Computed values

| Compound | Space group | Case | Functional | Remark | Result |
|---|---|---|---|---|---|
| Ti3Cr3CN5 | P3m1 | V_N⁰ defect (site 4 of 5), 48-atom host supercell | PBEsol+DMFT | not the ground state | maximum dynamically screened moment of a d shell in the paramagnetic state 2.795 μB; largest instantaneous d-shell magnetic moment 3.088 μB |
| merenskyite (palladium ditelluride) | - | Ga_Pd defect, 1 out of 9 | DFT (r2SCAN) | - | density of electronic states g(E) within roughly 0.4 eV on either side of the Fermi level 0.450 states/eV per atom |